DFT results

HSE06 run on monoclinic zirconia, Ru_Zr defect, net spin 0 μB at charge -2 and 1 μB at charge -3 (remark: a lower electronic state was found; one charge is never the lowest (negative U); one vibration describes it poorly; such values missed their lab check) finished: Huang Rhys factor (charge -2, from the geometry of charge -3) = 80, effective phonon energy (charge -2, along the -2/-3 configuration coordinate) = 27 meV, effective phonon energy (charge -3, along the -2/-3 configuration coordinate) = 24 meV
RPBE run on Σ5 (210)[001] symmetric tilt grain boundary in fcc Cu, pulled along its normal at 0 K with the lateral lattice held, 30-site bicrystal 3.6 Å across at its narrowest with boundaries 12 Å apart (remark: not checked against measurements) finished: change in the ideal tensile strength from the perfect crystal's (that being pulled the same way in its smallest cell) = -13.9 %
HSE06-D3(BJ)//r2SCAN+rVV10 with a ωB97M-V cluster correction run on otherwise H-covered Ge(110), reaction Ge2H6(g) → Ge2H5* + H* (dissociative adsorption) at two bonded surface atoms (bare Ge and bare Ge), 1.36 nm² cell (remark: r2SCAN+rVV10 missed its lab check on barriers) finished: activation barrier (from the adsorbed state) = 0.86 eV, transition-state energy (relative to the separated reactants) = 0.33 eV, reverse barrier = 2.30 eV, overall barrier (largest rise from any state to a later one) = 0.86 eV
PBEsol on rescaled r2SCAN geometries (VASP) run on cubic silicon (Si) in No. 227, K in an interstitial site at the intrinsic (111) stacking fault, charge +1 (remark: not checked against measurements) finished: segregation energy (on the lowest site in the fault, negative if bound) = -1.473 eV
r2SCAN+rVV10 run on bare (110) face of molybdenum, benzotriazole adsorbed, 1.12 nm² cell finished: molecular adsorption energy (negative if bound) = -4.09 eV
harmonic transition-state theory on r2SCAN+rVV10//rev-vdW-DF2 run on the reaction SiH2Cl2* → SiH2Cl* + Cl* on Si-terminated C49-TiSi2(021) (axes a < c < b) (remark: the same calculation in rev-vdW-DF2 missed its lab check on barriers; DFT didn't follow the whole path) finished: log10 of the forward rate constant in s⁻¹ (200 °C) = 7.5, log10 of the forward rate constant in s⁻¹ (300 °C) = 8.2, log10 of the forward rate constant in s⁻¹ (400 °C) = 8.7, log10 of the backward rate constant in s⁻¹ (300 °C, per site at unit coverages) = -3.2, log10 of the reaction probability per collision from the gas (300 °C) = -4.9
HSE06//r2SCAN+rVV10 run on initially bare amorphous InGaZnO4, after replacing 3.4 O per nm² by 2 Br each, reaction O(surface) + Br2(g) → 2 Br(surface) + 1/2 O2(g), 1.16 nm² cell (remark: not checked against measurements; a rebuilt layer, which a real surface needn't reach; one patch of a glass that a learned potential made) finished: mean reaction energy (from zero up to this coverage) = -0.87 eV
a collision-limit estimate on ωB97M(2)//PBE0-D3(BJ) with Lindemann falloff run on gas-phase reaction AlClF2 → AlClF + F (remark: not checked against measurements) finished: log10 of an upper bound on the rate constant in s⁻¹ (300 °C, in 100 Pa of N2) = -43.4
r2SCAN+rVV10 run on clean (100) surface of TiN, C6H6 adsorbed, 1.16 nm² cell finished: shortest distance from the molecule's C to the surface's Ti = 3.13 Å, net Bader charge of the adsorbed molecule = -0.06 e
HSE06 run on H_i in a-In-Ga-Zn-O (In:Ga:Zn = 3:1:1), 168-atom sample no. 1 (remark: a learned potential made the glass; not checked against measurements; the RPA puts such levels lower in energy) finished: transition level below conduction band (+1/-1, between each charge's most stable site, counting only the hydride at -1) = -1.12 eV, transition level below conduction band (+1/-1, between each charge's most stable site) = -0.66 eV
r2SCAN+rVV10//rev-vdW-DF2 run on Al(iPr-amd)Cl adsorbed on Al-terminated θ-CuAl2(001), iPr-amd: N,N'-diisopropylacetamidinate (remark: the same calculation in rev-vdW-DF2 missed its lab check) finished: formation energy (against Al(s), CH4(g), NH3(g), HCl(g) and H2(g)) = 4.10 eV
ωB97X-D3(BJ) run on gas-phase reaction MoO2Br2 + Si(NH2)4 → MoO(NHSi(NH2)3)(OH)Br2, second reactant: a molecular model of an amino group; surface modeled: silicon nitride finished: Hirshfeld charge on the Mo in the first reactant = 0.83 e, H-N distance (reacting bond in the second reactant) = 1.01 Å, H-N Mayer bond order (reacting bond in the second reactant) = 0.95
ωB97M-V/SMD//B3LYP-D4 run on third transition state in the aqueous cleavage of the Si-O bond of Si(OH)2F-OSiH3 (a cluster model of SiO2) by acid hydrolysis with H3O⁺, 4 further explicit waters, etchant at 1 mol/L, associative path; at this point: H transfer finished: Si-O Wiberg bond order (bond to the leaving group) = 0.45, intrinsic atomic orbital charge on the central Si = 1.92 e, intrinsic atomic orbital charge on the leaving O = -0.91 e
HSE06 run on intact Hf–O bond near the amorphous HfO₂/amorphous In₂O₃ interface, 2.0 Å into the amorphous HfO2 from interface 1, total charge 0, reaction: among the atoms of Hf-O + HF, a step that breaks O-H and forms O-H (remark: one path at one site in one model; a more direct path may be much lower; an end point may not be fully relaxed; more than one step, with one saddle converged; not checked against measurements) finished: energy of the transition state relative to the neutral site alone and HF in the gas = -0.05 eV
r2SCAN ΔSCF on r2SCAN+rVV10 geometries run on bare NiAl(110), In atom (in C2H6In; bonded to 2 C, and to 2 Ni and 2 Al of the surface) of reacted InMe3 (split into C2H6In (on Al and Ni) and CH3 (on Al and Ni)), coverage 1.08 per nm² (remark: not checked against measurements; other products may be lower) finished: core-level In 3d5/2 binding-energy shift (relative to In bonded to 3 C in gaseous InMe3, after adding the adsorbate-free surface's work function) = -2.03 eV, initial-state part of the In 3d5/2 shift (relative to In bonded to 3 C in gaseous InMe3, after adding the adsorbate-free surface's work function) = 0.86 eV, final-state (screening) part of the In 3d5/2 shift (relative to In bonded to 3 C in gaseous InMe3, after adding the adsorbate-free surface's work function) = -2.89 eV
DLPNO-CCSD(T)/CBS//B3LYP-D4 plus ωB97M-V/SMD solvation with no outer waters and a literature proton hydration energy run on the aqueous equilibrium [BF2(OH)2]⁻ ⇌ [BOF2(OH)]²⁻ + H⁺ (remark: the same calculation in ωB97M-V/SMD missed its lab check; the method's mean absolute error on like measurements is 4.4 log units) finished: pKa at 25 °C = 30.7
r2SCAN+rVV10 run on a-SiO₂ with 4.1 OH/nm², reaction O-H* + (O)2MoCl3* → (O)3MoCl2* + HCl (later ligand exchange; following O-H* + MoCl5 → O-MoCl4* + HCl and then O-H* + O-MoCl4* → (O)2MoCl3* + HCl; the grafted Mo is bonded to two O of the surface), 1.45 nm² cell (remark: not checked against measurements; one patch of a glass that a learned potential made) finished: reaction energy (to the separated products) = 1.07 eV, reaction energy (to the adsorbed products, before desorption) = 0.78 eV, desorption energy of the gaseous product = 0.28 eV
r2SCAN+rVV10 run on hydroxylated m-HfO₂(1̄11) with terminal and bridging OH coverages of 2.3 and 2.3 nm⁻², C atom (bonded to H and 2 C) of intact adsorbed acetylacetone (enol), coverage 0.76 per nm² (remark: at best metastable, as a reacted form is lower; a bond of the surface opens) finished: bond length C-H = 1.08 Å, shortest bond length C-C = 1.35 Å, longest bond length C-C = 1.51 Å, height above the adsorbate-free surface's top heavy atom = 1.8 Å
PBEsol + Landauer transport run on bcc Mo(110) / 4 atomic planes of bcc Ta(110) / CsCl-type NiAl(110) junction, listed from the bottom up, matched at 6:6:4 surface cells, strained by up to 2.4%, each crystal's close-packed rows turned from the last one's by 0° then 16° (remark: the same calculation in r2SCAN missed its lab check on sharp joins of pure metals; an idealized interface; a layer is distorted or partly rebuilt) finished: specific resistance = 2.34 fΩ m², mean electron reflection probability (incident from the lower Mo) = 73.4 %, mean electron reflection probability (incident from the upper NiAl) = 70.9 %, Landauer conductance per area = 0.3084 ×10¹⁵ S/m²
r2SCAN+rVV10 run on amorphous Si₃N₄ with 4.3 NH₂ and 4.3 NH per 100 Å² of surface, reaction [C2H3O2]* + Ru(acac)3 → acac* + [C2H3O2]Ru(acac)2 (Ru(acac)3 = tris(acetylacetonato)ruthenium) at a full inhibitor layer of acetic acid (bound by AcOH + NH2* → C2H3O2* + NH3; 4.3 per nm²), less one molecule per cell,, 1.16 nm² cell (remark: one patch of a glass that a learned potential made; the slab has a lower form) finished: Bader charge of the reacting Si atom at the transition state = 3.14 e, Bader charge of the reacting Ru atom at the transition state = 1.68 e
RPBE//rev-vdW-DF2 run on *WOF₄ → *WF₄ + *O on t-WSi₂(112) (tetragonal phase, Si-terminated) (remark: this method puts whole depositions too far uphill; the surface itself rearranges) finished: reaction energy (each species adsorbed separately) = -0.01 eV
r2SCAN+rVV10 run on bare (111) face of platinum, reaction MoCl5 → MoCl4* + Cl* at a full inhibitor layer of acetylacetone (enol) (bound by Hacac → C5H7O2* + ½ H2; 2.4 per nm²), 1.67 nm² cell (remark: a surface atom is drawn up, over an unknown barrier; an unconfirmed saddle; the inhibitors move aside, over an unknown barrier) finished: reacting Mo-Cl distance at the transition state = 2.31 Å, reacting Mo-Pt distance at the transition state = 3.34 Å, reacting Cl-Pt distance at the transition state = 2.92 Å
HSE06 (partly with r2SCAN force constants) + T-matrix and Boltzmann transport run on 4H-silicon carbide, Rh_C defect, 4H polytype, quasi-cubic (k) C site, charge +1, no free-carrier scattering, 1e20 defects/cm³, averaged over directions (remark: the same calculation in r2SCAN missed its lab check on dopants that give free carriers; the defect's scattering is probably a little low; from a small supercell, whose images affect the defect strongly) finished: lattice thermal conductivity at 200 K = 211 W/(m K), lattice thermal conductivity at 400 K = 113 W/(m K), lattice thermal conductivity at 600 K = 82.7 W/(m K)
PBEsol run on Sc-doped tetragonal (P42/nmc) HfO₂ with Sc on 6.25% of cation sites and compensating vacancies on 1.56% of O sites, clamped to the polar phase's (001) plane at -1% biaxial strain, in its own lowest orientation, one quasi-random Hf30Sc2O63 cell (remark: the same calculation in r2SCAN+rVV10 missed its lab check; functionals disagree widely) finished: mean static permittivity (at fixed strain) = 61.7, static permittivity normal to the film (at fixed strain, with its fourfold axis in the film's plane) = 91.2, lowest principal static permittivity (at fixed strain) = 19.1, middle principal static permittivity (at fixed strain) = 69.0, highest principal static permittivity (at fixed strain) = 96.8
r2SCAN on r2SCAN+rVV10 geometries run on a-Al₂O₃ (7.2 OH/nm²), surface O atom (bonded to H and Al; level with the surface's top heavy atom; one of 2 alike) (remark: one small patch, and a learned potential made the glass; the surface is metastable, as it has a lower form) finished: Bader charge of O (ground state) = -1.46 e, Bader charge of O (with the core hole, counting its charge) = -0.82 e, range of the initial-state O 1s shifts over the like atoms (highest less lowest) = 0.13 eV
rev-vdW-DF2 on r2SCAN+rVV10 geometries run on one Ir atom on a perfect, vacancy-free 1T-ZrS₂ ML sheet (freestanding) (remark: not checked against measurements; may not be converged) finished: barrier to pass through the sheet from where it lands = 1.81 eV
optB88-vdW//rev-vdW-DF2 run on reaction Ru(Me-amd)2(CO)* → Ru(Me-amd)2* + CO* on Ru(10-15), Me-amd: N,N'-dimethylacetamidinate (remark: the same calculation in rev-vdW-DF2 missed its lab check; an earlier saddle may be higher) finished: activation barrier from the adsorbed reactant = 0.00 eV
rev-vdW-DF2 run on Ta(NH₂)I₄ on N-terminated ε-TaN(101̄1) (remark: some starts fell apart, so it may be short-lived) finished: N-H bond length within the adsorbate = 1.03 Å
r2SCAN-D4//ωB97X-D3(BJ) run on TaClBr⁺ formation from gas-phase TaCl₂Br (e⁻ + TaCl₂Br → TaClBr⁺ + Cl + 2e⁻) (remark: not checked against measurements; a ground state's spin is unsure) finished: thermochemical threshold energy at 0 K = 12.41 eV
PBEsol on HSE06 geometries run on β-gallium oxide in No. 12, V_Ga-Si_Ga associate, charge -1, spin 1/2, on the Ga site with 4 O at a mean 1.84 Å and the Ga site with 4 O at a mean 1.84 Å, about Cs symmetry, nucleus: Si with 6 O at 1.74 to 1.86 Å, part of the defect, 3.82 Å from the atom with the most spin (remark: this charge is never the stable one; the isotropic part lacks core polarization) finished: isotropic ²⁹Si hyperfine coupling a = 4.52 MHz, axial ²⁹Si hyperfine coupling b (A∥ = a + 2b) = -0.26 MHz
LDA run on polar orthorhombic (Pca21) Hf₀.₅Zr₀.₅O₂ with Sc on 6.25% of the cation sites and compensating vacancies on 1.56% of the O sites, (111) film at +3% biaxial strain, one quasi-random Hf15Zr15Sc2O63 cell, single domain, axis 1 the long one and 3 along the polarization as counted from fluorite (remark: not checked against measurements) finished: elastic constant C11 = 303 GPa, elastic constant C22 = 374 GPa, elastic constant C33 = 379 GPa, elastic constant C23 = 115 GPa, elastic constant C13 = 87 GPa, elastic constant C12 = 109 GPa
HSE06 run on O-site F dopant in amorphous InGaZnO (In/Ga/Zn = 1/2/1), at an O site originally bonded to Ga at 1.82 Å, Ga at 1.90 Å, In at 2.20 Å, Fermi level at the conduction band minimum, against ½F2 and ½O2 (remark: a learned potential made the glass; not checked against measurements; one site in one model; the ion has left its site, so it's more like an interstitial near a neutral vacancy) finished: formation energy (charge -1) = 0.63 eV